Calculated properties

monoclinic AlIn3As2SbP in Cm by HISS+SOC -> mean electron effective mass 0.10 m_e
trigonal B3P2N in P3m1 by DFT (LDA) -> mean electron effective mass 0.49 m_e
orthorhombic GaLaSe2 in Pmn21 by DFT-PBEsol (remark: doubtful) -> mean electron effective mass 0.52 m_e
monoclinic YAcNa2Te3S in Pm by DFT-PBEsol -> mean electron effective mass 0.47 m_e
hexagonal LiRbTe in P-6m2 by DFT-r2SCAN -> mean electron effective mass 0.29 m_e
LaHI2 in P63/mmc by r2SCAN+D3(BJ) -> mean electron effective mass 1.25 m_e
OsBiSb in Pmn21 by DFT-r2SCAN (remark: doubtful) -> mean electron effective mass 0.71 m_e
Cs2AuF in R-3m by DFT-r2SCAN -> mean electron effective mass 0.45 m_e
tetragonal TiCaBaSe4 in P4/nbm by DFT-r2SCAN -> mean electron effective mass 1.39 m_e
Ca3NbVO8 in Cm by DFT-PBEsol (remark: doubtful) -> mean electron effective mass 3.48 m_e
cubic AlPdTiLi in F-43m by SCAN -> mean electron effective mass 1.85 m_e
monoclinic ThCaI4Br2 in C2 by HSE06+D3(BJ) -> mean electron effective mass 0.78 m_e
tetragonal Cd4S2SeTe in I-4 by optB88-vdW -> mean electron effective mass 0.06 m_e
La3YO4F4 in I4mm by DFT-r2SCAN (remark: doubtful) -> mean electron effective mass 2.31 m_e
monoclinic Al2AgTe3I in Cm by DFT (LDA) -> mean electron effective mass 0.17 m_e
KCdTlCl6 in P312 by DFT (LDA) (remark: doubtful: it relaxed to a cell whose proportions differ from the given one's by over 8%) -> mean electron effective mass 0.60 m_e